Compound	Symmetry	Case	Method	Remark	Result
silicon dioxide	P3121	α-quartz structure, in tension along [2-1-10], other stresses relaxed	DFT (r2SCAN)	-	tensile Cauchy stress σ at a strain of 1% 0.77 GPa; tensile Cauchy stress σ at a strain of 2.5% 1.96 GPa; tensile Cauchy stress σ at a strain of 5% 4.22 GPa; tensile Cauchy stress σ at a strain of 7.5% 7.12 GPa; tensile Cauchy stress σ at a strain of 10% 10.6 GPa; tensile Cauchy stress σ at a strain of 12.5% 14.3 GPa
hafnium dioxide	P21/c	baddeleyite structure, axes a < b < c, β = 100°, in uniaxial strain normal to (100), lateral lattice held	DFT (r2SCAN)	past the first instability in r2SCAN	tensile Cauchy stress σ at a strain of 12% 34.9 GPa; tensile Cauchy stress σ at a strain of 12.4% 35.1 GPa
tantalum metal	Im-3m	in uniaxial strain normal to (100), lateral lattice held	RPBE	the structure may change to another form before the highest stress; past the first instability in r2SCAN	tensile Cauchy stress σ at a strain of 51% 32.3 GPa; tensile Cauchy stress σ at a strain of 54% 32.2 GPa; tensile Cauchy stress σ at a strain of 57% 32.1 GPa; tensile Cauchy stress σ at a strain of 60% 31.9 GPa; tensile Cauchy stress σ at a strain of 63% 31.8 GPa; tensile Cauchy stress σ at a strain of 66% 31.7 GPa
TaN	P-6m2	WC-type structure, in tension along [0001], other stresses relaxed	DFT (r2SCAN)	-	tensile Cauchy stress σ at a strain of 1% 7.91 GPa; tensile Cauchy stress σ at a strain of 2.5% 19.1 GPa; tensile Cauchy stress σ at a strain of 5% 36.2 GPa; tensile Cauchy stress σ at a strain of 7.5% 51.5 GPa; tensile Cauchy stress σ at a strain of 10% 65.1 GPa; tensile Cauchy stress σ at a strain of 12.5% 77.1 GPa
TiN	Fm-3m	in uniaxial strain normal to (100), lateral lattice held	RPBE	past the first instability in r2SCAN	tensile Cauchy stress σ at a strain of 9% 28.3 GPa; tensile Cauchy stress σ at a strain of 12% 31.0 GPa; tensile Cauchy stress σ at a strain of 15% 31.6 GPa; tensile Cauchy stress σ at a strain of 18% 30.8 GPa
germanium	Fd-3m	periodically ordered alloy containing 1 Si_Ge per 8 Ge lattice sites, neutral Ge7Si cell of symmetry P-43m, in tension along [111], other stresses relaxed	DFT-PBEsol	-	tensile Cauchy stress σ at a strain of 1% 1.40 GPa; tensile Cauchy stress σ at a strain of 2.5% 3.43 GPa; tensile Cauchy stress σ at a strain of 5% 6.42 GPa; tensile Cauchy stress σ at a strain of 7.5% 8.91 GPa; tensile Cauchy stress σ at a strain of 10% 11.4 GPa; tensile Cauchy stress σ at a strain of 12.5% 13.0 GPa
aluminium nitride	P63mc	wurtzite structure, in tension along [0001], other stresses relaxed	RPBE	-	tensile Cauchy stress σ at a strain of 15% 35.5 GPa; tensile Cauchy stress σ at a strain of 16.2% 35.1 GPa; tensile Cauchy stress σ at a strain of 17.5% 33.9 GPa
aluminium oxide	R-3c	corundum-type structure, in uniaxial strain normal to (10-10), lateral lattice held	DFT (r2SCAN)	-	tensile Cauchy stress σ at a strain of 15% 37.8 GPa; tensile Cauchy stress σ at a strain of 18% 33.6 GPa
NiAl	Pm-3m	in tension along [110], other stresses relaxed	RPBE	past the first instability in r2SCAN	tensile Cauchy stress σ at a strain of 25% 21.3 GPa
GaAs	F-43m	ordered alloy with Si on 1 of 8 As sites, neutral Ga8As7Si cell of symmetry F-43m, in tension along [111], other stresses relaxed	DFT (r2SCAN)	-	tensile Cauchy stress σ at a strain of 15% 13.5 GPa; tensile Cauchy stress σ at a strain of 16.6% 13.6 GPa; tensile Cauchy stress σ at a strain of 17.5% 13.6 GPa; tensile Cauchy stress σ at a strain of 18.8% 13.2 GPa; tensile Cauchy stress σ at a strain of 20% 12.6 GPa
Ru	Fm-3m	in tension along [100], other stresses relaxed	DFT (r2SCAN)	-	tensile Cauchy stress σ at a strain of 1% 3.34 GPa; tensile Cauchy stress σ at a strain of 2.5% 8.14 GPa; tensile Cauchy stress σ at a strain of 5% 16.5 GPa
metallic rhodium	Fm-3m	under a constant hydrostatic pressure of 4 GPa, in tension along [100], other stresses relaxed, stress and strain counted from the hydrostatic state	RPBE	past the first instability in r2SCAN	tensile Cauchy stress σ at a strain of 27.5% 35.0 GPa; tensile Cauchy stress σ at a strain of 30% 35.4 GPa; tensile Cauchy stress σ at a strain of 32.5% 35.4 GPa; tensile Cauchy stress σ at a strain of 35% 35.1 GPa; tensile Cauchy stress σ at a strain of 37.5% 34.6 GPa
Si	Fd-3m	ordered alloy with As on 1 of 32 Si sites, neutral Si31As cell of symmetry I-43m, in tension along [111], other stresses relaxed	DFT-PBEsol	-	tensile Cauchy stress σ at a strain of 15% 18.0 GPa; tensile Cauchy stress σ at a strain of 17.5% 18.4 GPa; tensile Cauchy stress σ at a strain of 18.8% 18.2 GPa
gallium(III) nitride	P63mc	wurtzite structure, in tension along [10-10], other stresses relaxed	DFT-PBEsol	-	tensile Cauchy stress σ at a strain of 1% 2.88 GPa; tensile Cauchy stress σ at a strain of 2.5% 7.17 GPa; tensile Cauchy stress σ at a strain of 5% 14.1 GPa; tensile Cauchy stress σ at a strain of 7.5% 20.6 GPa; tensile Cauchy stress σ at a strain of 10% 26.5 GPa; tensile Cauchy stress σ at a strain of 12.5% 31.6 GPa
indium(III) phosphide	F-43m	in tension along [100], other stresses relaxed	RPBE	-	tensile Cauchy stress σ at a strain of 15% 9.37 GPa; tensile Cauchy stress σ at a strain of 17.5% 10.9 GPa; tensile Cauchy stress σ at a strain of 20% 12.3 GPa; tensile Cauchy stress σ at a strain of 22.5% 13.5 GPa; tensile Cauchy stress σ at a strain of 25% 14.5 GPa; tensile Cauchy stress σ at a strain of 27.5% 15.3 GPa
W	Im-3m	under a constant hydrostatic pressure of 8 GPa, in tension along [100], other stresses relaxed, stress and strain counted from the hydrostatic state	RPBE	-	tensile Cauchy stress σ at a strain of 15% 29.5 GPa; tensile Cauchy stress σ at a strain of 16.2% 29.0 GPa; tensile Cauchy stress σ at a strain of 17.5% 28.1 GPa
boron nitride	F-43m	in tension along [100], other stresses relaxed	DFT-PBEsol	-	tensile Cauchy stress σ at a strain of 15% 102.2 GPa; tensile Cauchy stress σ at a strain of 17.5% 116.4 GPa; tensile Cauchy stress σ at a strain of 20% 129.4 GPa; tensile Cauchy stress σ at a strain of 22.5% 141.1 GPa; tensile Cauchy stress σ at a strain of 25% 151.5 GPa
molybdenum	Im-3m	in tension along [110], other stresses relaxed	DFT-PBEsol	past the first instability in r2SCAN	tensile Cauchy stress σ at a strain of 37.5% 43.9 GPa
LiNbO3	R3c	LiNbO3-type structure, in tension along [0001], other stresses relaxed	DFT (r2SCAN)	past the first instability in r2SCAN	tensile Cauchy stress σ at a strain of 27.5% 24.3 GPa
lithium metatantalate	R3c	LiNbO3-type structure, in uniaxial strain normal to (10-10), lateral lattice held	DFT-PBEsol	-	tensile Cauchy stress σ at a strain of 9.4% 12.3 GPa; tensile Cauchy stress σ at a strain of 9.8% 12.2 GPa; tensile Cauchy stress σ at a strain of 10.5% 11.9 GPa; tensile Cauchy stress σ at a strain of 12% 11.3 GPa
carbon	Fd-3m	under a constant hydrostatic pressure of 4 GPa, in tension along [111], other stresses relaxed, stress and strain counted from the hydrostatic state	RPBE	-	tensile Cauchy stress σ at a strain of 1% 11.3 GPa; tensile Cauchy stress σ at a strain of 2.5% 27.0 GPa; tensile Cauchy stress σ at a strain of 5% 49.1 GPa; tensile Cauchy stress σ at a strain of 7.5% 66.3 GPa; tensile Cauchy stress σ at a strain of 10% 78.1 GPa; tensile Cauchy stress σ at a strain of 12.5% 83.1 GPa
Al	Fm-3m	in tension along [111], other stresses relaxed	DFT-PBEsol	past the first instability in r2SCAN	tensile Cauchy stress σ at a strain of 17.5% 10.3 GPa; tensile Cauchy stress σ at a strain of 20% 10.9 GPa; tensile Cauchy stress σ at a strain of 22.5% 11.3 GPa; tensile Cauchy stress σ at a strain of 25% 11.6 GPa; tensile Cauchy stress σ at a strain of 27.5% 11.8 GPa; tensile Cauchy stress σ at a strain of 30% 11.8 GPa
gallia	C2/m	β-gallia-type structure, axes b < c < a, β = 104°, in uniaxial strain normal to (100), lateral lattice held	DFT-PBEsol	-	tensile Cauchy stress σ at a strain of 1.2% 2.48 GPa; tensile Cauchy stress σ at a strain of 3% 6.00 GPa; tensile Cauchy stress σ at a strain of 6% 10.9 GPa; tensile Cauchy stress σ at a strain of 7.5% 12.7 GPa
moly disilicide	I4/mmm	C11b structure, under a constant hydrostatic pressure of 4 GPa, in tension along [100], other stresses relaxed, stress and strain counted from the hydrostatic state	RPBE	past the first instability in r2SCAN	tensile Cauchy stress σ at a strain of 15% 36.2 GPa; tensile Cauchy stress σ at a strain of 16.2% 35.7 GPa; tensile Cauchy stress σ at a strain of 17.5% 33.5 GPa